First-principles data

HSE06 predicts that the oxygen vacancy (V$_{\mathrm{O}}$) in monoclinic HfO$_2$ (charge -2, spin 1, on the O site with 4 Hf at a mean 2.20 Å, about C1 symmetry, nucleus: Hf with 6 O at 2.09 to 2.25 Å, 3.25 Å from the atom with the most spin) (remark: hardly checked against measurements for such a metal; the ground state is unsure; the orbital term is left out, and may be large; the isotropic part lacks core polarization) has a smallest-magnitude principal value of the ¹⁷⁷Hf hyperfine tensor of 0.68 MHz, a ¹⁷⁷Hf HFC principal value A$_{ii}$ (second largest in magnitude) of -6.45 MHz and a principal component of A(¹⁷⁷Hf) with the largest absolute value of -11.8 MHz.